Computed values

Task: estimate the PET-OMat-S (machine-learned potential) result for ZrTaAg in P4/nmm.
Answer: lowest optical phonon at the zone centre (negative if imaginary) 77.21 cm⁻¹

Task: estimate the PET-OMat-S (machine-learned potential) result for Al substituting for Si in TaNiSi in R-3m (1 in 8).
Answer: substitution energy 0.15 eV

Q: What does r2SCAN give for the (110) surface of Ti2TaMn in P4/mmm (12.6 Å film)?
A: The work function is 4.51 eV.

Task: estimate the PBEsol result for Hf5Fe4Cu in P4/mmm.
Answer: lowest optical phonon at the zone centre (negative if imaginary) 41.90 cm⁻¹